Computed values

According to GGA-PBEsol, IrNiSi₄ in No. 123 has a frequency of the lowest Γ-point optical mode (negative values denote imaginary frequencies) of 130.0 1/cm.

At the MACE-MPA-0 (machine-learned potential) level, Hf₄ZrN₅ in No. 166 shows a frequency of the lowest Γ-point optical mode (negative values denote imaginary frequencies) of 69.71 1/cm.